{"compound": "Co substituting for Ru at the coincidence interface of RuAl(110) with O-terminated α-quartz SiO2(0001)", "system": "one solute atom per 1.26 nm², matched at 10:6 surface cells, rotated by 0°, SiO2 strained by 1.1% and -1%", "method": "GGA-PBEsol", "remark": "the same calculation in r2SCAN missed its lab check; an idealized interface, with no sites tried inside the SiO2; the partner has distorted; the interface was relaxed in a higher electronic state; the conductor would break within itself first; the fracture surfaces are metastable; the bare oxygen-rich face may have a lower form", "Rice-Wang change in the work of separation per solute atom (negative if embrittling) (solute on the RuAl fracture surface) [eV]": 0.80}
{"compound": "Ag_Rh at the Σ5 (310)[001] STGB of CsCl-type RhAl", "system": "one solute atom per 0.84 nm²", "method": "GGA-PBEsol", "remark": "not checked against measurements", "Rice-Wang change in the work of separation per solute atom (negative if embrittling) (solute at its most stable site on either fracture surface) [eV]": -1.14}
{"compound": "Zr at the Rh(111)/TiN(111) coincidence interface with Ti-terminated TiN", "system": "one solute atom per 1.00 nm², matched at 16:13 surface cells, rotated by 13.9°, TiN strained by -0.4% and -0.4%", "method": "RPBE", "remark": "the same calculation in r2SCAN missed its lab check; an idealized interface, with no sites tried inside the TiN; the conductor would break within itself first", "Rice-Wang change in the work of separation per solute atom (negative if embrittling) (solute on the Rh fracture surface) [eV]": -0.16}
{"compound": "θ-CuAl₂(001) (Al-terminated)/TiN(001) CSL interface with Co in place of Al", "system": "one solute atom per 0.72 nm², matched at 1:4 surface cells, rotated by 0°, TiN strained by 0.3% and 0.3%", "method": "RPBE", "remark": "the same calculation in r2SCAN missed its lab check; an idealized interface, with no sites tried inside the TiN", "Rice-Wang change in the work of separation per solute atom (negative if embrittling) (solute on the TiN fracture surface) [eV]": 3.40}
{"compound": "Ru impurity at the coincidence-matched Ir(111)/bilayer-graphene heterointerface", "system": "one solute atom per 0.83 nm², matched at 13:16 surface cells, rotated by 13.9°, graphene strained by -0.5% and -0.5%", "method": "RPBE+D4", "remark": "the same calculation in r2SCAN missed its lab check; an idealized interface, with no sites tried inside the graphene", "Rice-Wang change in the work of separation per solute atom (negative if embrittling) (solute on the Ir fracture surface) [eV]": 0.00}
{"compound": "Cl substituting for Co at the coincidence interface of B20 CoSi(001) with Ti(0001)", "system": "one solute atom per 1.15 nm², matched at 6:15 surface cells, rotated by 0°, Ti strained by 3.4% and -0.5%", "method": "r²SCAN", "remark": "this method missed its lab check; an idealized interface, with no sites tried inside the Ti; the partner has distorted; r2SCAN probably overstates its magnetism; a lower, rearranged form isn't counted; the host has moments that may be an artifact; the interface was relaxed in a higher electronic state; the conductor would break within itself first", "Rice-Wang change in the work of separation per solute atom (negative if embrittling) (solute on the CoSi fracture surface) [eV]": -1.85, "change in the work of separation per area (solute on the CoSi fracture surface) [J/m²]": -0.26}
{"compound": "Mg at a Σ = 5 (001) twist boundary in fcc Ir", "system": "one solute atom per 0.74 nm²", "method": "RPBE", "remark": "only its sign in r2SCAN was checked against measurements", "Rice-Wang change in the work of separation per solute atom (negative if embrittling) (solute at its most stable site on either fracture surface) [eV]": -0.43}
{"compound": "bcc Mo Σ5 (210)[001] symmetrical tilt grain boundary with Au impurity", "system": "one solute atom per 0.89 nm²", "method": "r²SCAN", "remark": "only its sign was checked against measurements", "Rice-Wang change in the work of separation per solute atom (negative if embrittling) (solute left where the cleavage finds it) [eV]": -0.28, "change in the work of separation per area (solute left where the cleavage finds it) [J/m²]": -0.05}
{"compound": "S at the (112̄2)[11̄00] symmetric tilt grain boundary of hcp Ru", "system": "one solute atom per 0.95 nm²", "method": "RPBE", "remark": "only its sign in r2SCAN was checked against measurements", "Rice-Wang change in the work of separation per solute atom (negative if embrittling) (solute left where the cleavage finds it) [eV]": -3.16}
{"compound": "Ge substituting for Al at the Σ3 (111)[1-10] symmetric tilt grain boundary in CsCl-type NiAl", "system": "one solute atom per 0.57 nm²", "method": "RPBE", "remark": "not checked against measurements; the fracture surfaces are metastable", "Rice-Wang change in the work of separation per solute atom (negative if embrittling) (solute left where the cleavage finds it) [eV]": -0.75}
{"compound": "substitutional Ge on the Al site at the Σ3 (111)[11̄0] symmetric tilt grain boundary of CsCl-type RuAl", "system": "one solute atom per 0.62 nm²", "method": "GGA-PBEsol", "remark": "not checked against measurements; the fracture surfaces are metastable", "Rice-Wang change in the work of separation per solute atom (negative if embrittling) (solute at its most stable site on either fracture surface) [eV]": -0.63}
{"compound": "In impurity at the coincidence-matched Cu(111)/bilayer-graphene heterointerface", "system": "one solute atom per 0.66 nm², matched at 12:13 surface cells, rotated by 16.1°, graphene strained by -1.5% and -1.5%", "method": "RPBE+D4", "remark": "the same calculation in r2SCAN missed its lab check; an idealized interface, with no sites tried inside the graphene; its dispersion energy is unsure; its electronic state is unsure", "Rice-Wang change in the work of separation per solute atom (negative if embrittling) (solute on the Cu fracture surface) [eV]": -0.30}
{"compound": "Ga solute atom at a CSL interface of Mo(110) and Ru(0001)", "system": "one solute atom per 1.05 nm², matched at 15:16 surface cells, rotated by 24.7°, Ru strained by 3% and 0.9%", "method": "r²SCAN", "remark": "this method missed its lab check; an idealized interface, with no sites tried inside the Ru", "Rice-Wang change in the work of separation per solute atom (negative if embrittling) (solute on the Mo fracture surface) [eV]": -0.78, "change in the work of separation per area (solute on the Mo fracture surface) [J/m²]": -0.12}
{"compound": "copper at the coincidence-lattice interface between the (001) faces of W and TiN", "system": "one solute atom per 0.80 nm², matched at 8:9 surface cells, rotated by 45°, TiN strained by -0.2% and -0.2%", "method": "r²SCAN", "remark": "this method missed its lab check; an idealized interface, with no sites tried inside the TiN", "Rice-Wang change in the work of separation per solute atom (negative if embrittling) (solute on the W fracture surface) [eV]": -0.15, "change in the work of separation per area (solute on the W fracture surface) [J/m²]": -0.03}
{"compound": "Zn at the coherent interface of Ir(111) with Ru(0001)", "system": "one solute atom per 0.77 nm², matched at 1:1 surface cells, rotated by 0°, Ru strained by 0.5% and 0.5%", "method": "GGA-PBEsol", "remark": "the same calculation in r2SCAN missed its lab check; an idealized interface, with no sites tried inside the Ru; the conductor would break within itself first", "Rice-Wang change in the work of separation per solute atom (negative if embrittling) (solute on the Ru fracture surface) [eV]": -0.35}
{"compound": "Co at the coincidence interface of Cu(111) with Mo(110)", "system": "one solute atom per 1.11 nm², matched at 10:8 surface cells, rotated by 5.3°, Mo strained by 0.3% and -1.7%", "method": "r²SCAN", "remark": "this method missed its lab check; an idealized interface, with no sites tried inside the Mo; the conductor would break within itself first", "Rice-Wang change in the work of separation per solute atom (negative if embrittling) (solute on the Cu fracture surface) [eV]": 0.25, "change in the work of separation per area (solute on the Cu fracture surface) [J/m²]": 0.04}
{"compound": "Si substituting for Al at the metastable form of the coincidence interface of Al-terminated θ-CuAl2(001) with Ta-terminated WC-type TaN(0001)", "system": "one solute atom per 1.08 nm², matched at 3:15 surface cells, rotated by 15°, TaN strained by 0.1% and -3.7%", "method": "RPBE", "remark": "the same calculation in r2SCAN missed its lab check; an idealized interface, with no sites tried inside the TaN; the clean interface may be only metastable; the fracture surfaces are metastable; the conductor would break within itself first", "Rice-Wang change in the work of separation per solute atom (negative if embrittling) (solute on the CuAl2 fracture surface) [eV]": -0.33}
{"compound": "Mn substituting for Al at the coincidence interface of IrAl(110) with Ta-terminated WC-type TaN(0001)", "system": "one solute atom per 1.14 nm², matched at 9:16 surface cells, rotated by 5.9°, TaN strained by -0.4% and -4.2%", "method": "GGA-PBEsol", "remark": "the same calculation in r2SCAN missed its lab check; an idealized interface, with no sites tried inside the TaN; the conductor would break within itself first", "Rice-Wang change in the work of separation per solute atom (negative if embrittling) (solute on the TaN fracture surface) [eV]": 3.44}
{"compound": "In at the coincidence interface of Cu(111) with C-terminated 3C-SiC(-1-1-1)", "system": "one solute atom per 0.72 nm², matched at 13:9 surface cells, rotated by 13.9°, SiC strained by -1.4% and -1.4%", "method": "GGA-PBEsol", "remark": "the same calculation in r2SCAN missed its lab check; an idealized interface, with no sites tried inside the SiC", "Rice-Wang change in the work of separation per solute atom (negative if embrittling) (solute on the Cu fracture surface) [eV]": -1.12}
{"compound": "phosphorus at the coincidence-lattice interface between Mo(110) and the N-terminated (0001̄) face of wurtzite-structure AlN", "system": "one solute atom per 0.84 nm², matched at 6:5 surface cells, rotated by 19.5°, AlN strained by 1.4% and -0.6%", "method": "GGA-PBEsol", "remark": "the same calculation in r2SCAN missed its lab check; an idealized interface, with no sites tried inside the AlN", "Rice-Wang change in the work of separation per solute atom (negative if embrittling) (solute on the Mo fracture surface) [eV]": -0.75}
{"compound": "Ge solute atom at the [001] symmetric tilt Σ5 (210) grain boundary in face-centred cubic Rh", "system": "one solute atom per 0.81 nm²", "method": "RPBE", "remark": "only its sign in r2SCAN was checked against measurements", "Rice-Wang change in the work of separation per solute atom (negative if embrittling) (solute at its most stable site on either fracture surface) [eV]": -0.70}
{"compound": "Be solute atom at a CSL interface of Cu(111) and Ru(0001)", "system": "one solute atom per 0.72 nm², matched at 13:12 surface cells, rotated by 16.1°, Ru strained by -2.7% and -2.7%", "method": "RPBE", "remark": "the same calculation in r2SCAN missed its lab check; an idealized interface, with no sites tried inside the Ru; the conductor would break within itself first", "Rice-Wang change in the work of separation per solute atom (negative if embrittling) (solute on the Cu fracture surface) [eV]": 0.25}
{"compound": "N interstitial at the coincidence-lattice interface between Si-terminated CoSi₂(111) and Ti(0001)", "system": "one solute atom per 0.86 nm², matched at 7:12 surface cells, rotated by 10.9°, Ti strained by -2.2% and -2.2%", "method": "r²SCAN", "remark": "this method missed its lab check; an idealized interface, with no sites tried inside the Ti; the partner has distorted; the fracture surfaces are metastable; the host has moments that may be an artifact; the interface was relaxed in a higher electronic state; the conductor would break within itself first", "Rice-Wang change in the work of separation per solute atom (negative if embrittling) (solute on the CoSi2 fracture surface) [eV]": 4.10, "change in the work of separation per area (solute on the CoSi2 fracture surface) [J/m²]": 0.77}
{"compound": "interstitial O at the coincidence interface of B20 CoSi(001) with O-terminated α-quartz SiO2(0001)", "system": "one solute atom per 1.54 nm², matched at 8:7 surface cells, rotated by 0°, SiO2 strained by 2.9% and 1.8%", "method": "r²SCAN", "remark": "this method missed its lab check; an idealized interface, with no sites tried inside the SiO2; the partner has distorted; r2SCAN probably overstates its magnetism; may not be fully relaxed; the host has moments that may be an artifact; the interface was relaxed in a higher electronic state; the conductor would break within itself first; the fracture surfaces are metastable; the bare oxygen-rich face may have a lower form", "Rice-Wang change in the work of separation per solute atom (negative if embrittling) (solute on the CoSi fracture surface) [eV]": 0.01, "change in the work of separation per area (solute on the CoSi fracture surface) [J/m²]": 0.00}
{"compound": "chlorine substituted on an Si site at the coincidence interface of tetragonal MoSi₂(110) with TiN(001)", "system": "one solute atom per 1.06 nm², matched at 6:12 surface cells, rotated by 1.7°, TiN strained by 2.7% and -3.8%", "method": "RPBE", "remark": "the same calculation in r2SCAN missed its lab check; an idealized interface, with no sites tried inside the TiN", "Rice-Wang change in the work of separation per solute atom (negative if embrittling) (solute on the TiN fracture surface) [eV]": -2.63}
{"compound": "grain-boundary H in fcc Ag, S11 (113)[11̄0] symmetric tilt boundary", "system": "one solute atom per 0.70 nm²", "method": "RPBE", "remark": "only its sign in r2SCAN was checked against measurements", "Rice-Wang change in the work of separation per solute atom (negative if embrittling) (solute at its most stable site on either fracture surface) [eV]": -0.44}
{"compound": "P impurity at the coincidence-matched Mo(110)/bilayer-graphene heterointerface", "system": "one solute atom per 1.12 nm², matched at 16:22 surface cells, rotated by 6.2°, graphene strained by -0.1% and -2.6%", "method": "r²SCAN+rVV10", "remark": "the same calculation in r2SCAN missed its lab check; an idealized interface, with no sites tried inside the graphene", "Rice-Wang change in the work of separation per solute atom (negative if embrittling) (solute on the Mo fracture surface) [eV]": -0.53, "change in the work of separation per area (solute on the Mo fracture surface) [J/m²]": -0.08}
{"compound": "interfacial Ru at coincident Ir(111)/TiN(001)", "system": "one solute atom per 1.02 nm², matched at 16:11 surface cells, rotated by 4.3°, TiN strained by 3.6% and 0.3%", "method": "GGA-PBEsol", "remark": "the same calculation in r2SCAN missed its lab check; an idealized interface, with no sites tried inside the TiN", "Rice-Wang change in the work of separation per solute atom (negative if embrittling) (solute on the Ir fracture surface) [eV]": -0.08}
{"compound": "S_Si at the CSL interface between B20-type CoSi(001) and bcc Ta(110)", "system": "one solute atom per 1.15 nm², matched at 6:15 surface cells, rotated by 1°, Ta strained by 2.7% and -3.2%", "method": "r²SCAN", "remark": "this method missed its lab check; an idealized interface, with no sites tried inside the Ta; r2SCAN probably overstates its magnetism; the host has moments that may be an artifact; the interface was relaxed in a higher electronic state; the conductor would break within itself first", "Rice-Wang change in the work of separation per solute atom (negative if embrittling) (solute on the CoSi fracture surface) [eV]": -0.73, "change in the work of separation per area (solute on the CoSi fracture surface) [J/m²]": -0.10}
{"compound": "Cu on a Si site at the Si-terminated CoSi₂(111)/N-terminated wurtzite AlN(0001̄) coincidence interface", "system": "one solute atom per 1.10 nm², matched at 9:13 surface cells, rotated by 13.9°, AlN strained by 0.7% and 0.7%", "method": "GGA-PBEsol", "remark": "the same calculation in r2SCAN missed its lab check; an idealized interface, with no sites tried inside the AlN; the conductor would break within itself first", "Rice-Wang change in the work of separation per solute atom (negative if embrittling) (solute on the CoSi2 fracture surface) [eV]": 0.83}
{"compound": "niobium segregated at the Ru(0001)∥Ta-terminated WC-type TaN(0001) coincidence interface", "system": "one solute atom per 1.01 nm², matched at 16:13 surface cells, rotated by 13.9°, TaN strained by 2.2% and 2.2%", "method": "GGA-PBEsol", "remark": "the same calculation in r2SCAN missed its lab check; an idealized interface, with no sites tried inside the TaN; the conductor would break within itself first", "Rice-Wang change in the work of separation per solute atom (negative if embrittling) (solute on the Ru fracture surface) [eV]": -0.40}
{"compound": "Zr at the Σ5 (310)[001] symmetric tilt grain boundary in fcc Al", "system": "one solute atom per 1.01 nm²", "method": "RPBE", "remark": "only its sign in r2SCAN was checked against measurements; may depend on the cell's size", "Rice-Wang change in the work of separation per solute atom (negative if embrittling) (solute left where the cleavage finds it) [eV]": 1.09}